Calculated properties

With HISS, we obtain for a Si vacancy near the interface of SiO2 on 4H-SiC(11-20) (6.8 Å into the 4H-SiC from interface 2, at a site bonded to 4 C) (remark: one site in one model; a metastable level in HSE06; the defect moves or rebonds away from this site; the same calculation in HSE06 missed its lab check) a +1/-1 CTL referenced to the 4H-SiC VBM of 2.18 eV.
With HSE06 hybrid DFT, we obtain for an O vacancy near the (0001)-oriented 4H-SiC/Al2O3 interface (1.8 Å into the amorphous Al2O3 from interface 2, the C face, (000-1), of 4H-SiC against Al2O3, at a site bonded to 3 Al) (remark: one site in one model; this method missed its lab check) a +1/0 CTL referenced to the 4H-SiC VBM of 1.18 eV, a +1/0 defect level measured down from the conduction-band bottom of 4H-SiC of 1.96 eV, an E(+1/0) − E_V, with E_V of amorphous Al2O3 of 3.46 eV and an energy from the +1/0 transition level up to the amorphous Al2O3 CBM of 1.98 eV.